First-principles data

Within rev-vdW-DF2, the reaction Ru(C2H5)Cp(CO)2* → Ru(cyclo[CCHCHCHCH])(C2H5)(CO)2* + H* on Ru(10-15) precovered with 8.9 NH per nm² (lateral cell area: 1.69 nm²) (remark: this method missed its lab check on clean surfaces' barriers) is found to have a transition-state energy relative to the adsorbed reactant of 1.09 eV and an apparent activation barrier, referenced to the gas-phase reactant of -0.54 eV.